Computed values

With DFT-PBE, we obtain for Pb5SeTe4 in C2/m, monoclinic a bulk modulus B of 40 GPa. Calculations on Sc2TiRu3 in P-3m1, trigonal with PET-OMat-S (machine-learned potential) yield a bulk modulus B of 160 GPa. With DFT-PBEsol, we obtain for Sn2GeSiO8 in C2, monoclinic a bulk modulus B of 9 GPa. Calculations on AgTeSe2 in I4/mmm, tetragonal with PET-OMAD-S (machine-learned potential) yield a bulk modulus B of 65 GPa.